Calculated properties

F-terminated amorphous Al2O3 (7.2 F nm⁻²), surface Al atom (bonded to 4 O, and to F of the adsorbate; 3.0 Å below the adsorbate-free surface's top heavy atom) beside reacted HF (split into F (on Al) and H (on O)), adsorbate coverage of 0.90 per nm² by PBEsol ΔSCF on r2SCAN+rVV10 geometries (remark: its lab check passed, but had no case like this; one small patch, and a learned potential made the glass; the surface is metastable, as it has a lower form; its calibration, in a metal, may not carry over; other products may be lower) => BE(Al 2p3/2) relative to E_vac of the surface prior to adsorption (single-line experimental calibration) 81.59 eV
surface reaction AlHF_ads → AlF_ads + H_ads on NiAl(110), Al/Ni termination by rev-vdW-DF2 => stretched Al-H bond length in the TS geometry (bond breaking) 2.44 angstrom, absolute value of the transition-state imaginary frequency, frozen slab 298 cm^-1, net QTAIM charge on the adsorbate in the transition state 0.38 e, zero-point vibrational energy correction to the forward reaction barrier -0.04 eV
the gas-phase dissociative electron attachment e⁻ + BiF5 → BiF4⁻ + F by ωB97M-V//ωB97X-D3(BJ) (remark: not checked against measurements; unsure, as CCSD(T) disagrees) => minimum energy thermochemically required for the reaction at 0 K -2.85 eV
dissociation of adsorbed N2H4 into 2 adsorbed NH2 on Rh(111) with 2.0 preadsorbed CH2CHCH2 per nm², surface cell area 1.01 nm² by harmonic transition-state theory on r2SCAN+rVV10//rev-vdW-DF2 (remark: the same calculation in rev-vdW-DF2 missed its lab check on clean surfaces' barriers; any barrier to entering the layer is left out; the slab's lower magnetic state isn't used) => base-10 logarithm of the reaction probability per incident gas molecule at 300 °C, if not blocked by the layer 0.0